Simulation summary

At the PBE+D3 level, a 2D slab of 2H-SnS2 (layer count 2) shows an E_vac − E_VBM of 6.90 eV. As measured, SnS2 (P-3m1) has an ionisation energy of 6.44 eV (single crystal, 300 K, slight surface contamination, possible band bending, XPS). At the PBEsol level, the (100) surface plane of tetragonal IrPdGe [P4/nmm] (7.8-Å-thick slab) shows a workfunction of 4.96 eV. At the LDA level, a v_{H}^0 center (1-fold site) in orthorhombic BaTiTe2H2 [Pmm2] (biaxially strained by +0.75% in the (100) plane (ordered-cell indices), supercell of 24 atoms) shows a calculated occupied-unoccupied gap of 0.000 eV. At the PBE level, orthorhombic MoReS2Te2 [Imm2] (remark: doubtful: it includes the strain energy of another functional's geometry) shows an enthalpy of formation of -0.48 eV/atom. According to PBEsol, a sheet of W2S3Se [Cm] (2 layers) (remark: doubtful) has an EA of 3.60 eV. At the r²SCAN+D4 level, gamma-InSe shows a calculated E_g of 0.71 eV. As measured, it has a band gap of 1.25 eV (γ, single crystal, 298 K, PL peak energy, exfoliated multilayer flake about 20 nm thick, photoluminescence). At the PW91 level, a Ga_{Zn} center in monoclinic ordered Mg0.5Cd0.25Zn0.25O [Pm] (sublattice concentration 1/4) shows a calculated maximum gap around the Fermi energy of 1.097 eV and a calculated occupied-unoccupied gap of 0.000 eV. According to PBEsol, Hf2Au [I4/mmm] has a lattice constant a of 3.208 angstrom, a c of 11.54 angstrom, a ρ of 15.49 g/cm3, a mean nearest-neighbor separation of 2.938 angstrom and a smallest interatomic separation of 2.938 angstrom. As measured, it has a = 3.231, c = 11.606 Å (C11b).